When a film, in (010) orientation, of BeZnTe2 (~8 Å thick ({11-20} of the parent hexagonal lattice), outermost Te replaced by S) is calculated with rev-vdW-DF2, the calculated smallest valence-to-conduction band gap at the same k-point is 2.566 eV. When celestine (strontium sulphate) is calculated with PBEsol, the calculated smallest valence-to-conduction band gap at the same k-point is 6.148 eV. When the (100) surface of CdZnS2 (Pmn2_1) (5.9 Å thin film) is calculated with PBEsol, the calculated smallest valence-to-conduction band gap at the same k-point is 2.279 eV. When the (010) surface of MgHg2Te3 (Imm2) (13.8 Å film) is calculated with LAK, the calculated smallest valence-to-conduction band gap at the same k-point is 1.174 eV.